First-principles data

Formula  Space group  Theory  Result
K₄IBr₂Cl  Imma  r2SCAN+rVV10  density of states effective mass for electrons 0.39 m₀; effective density of states at the conduction band edge at 300 K 6.1e+18 per cm³; energy difference between the first and second conduction bands 0.96 eV; effective mass (holes) 2.4 m₀; valence-band density-of-states effective mass 4.1 m₀; effective DOS N_v (T = 300 K) 2.1e+20 per cm³
V₄Ru₃Pt₂  C2/m  DFT (r2SCAN)  N(E_F) including spin-orbit coupling 0.75 per eV per atom; cohesive energy including spin-orbit coupling 5.57 eV per atom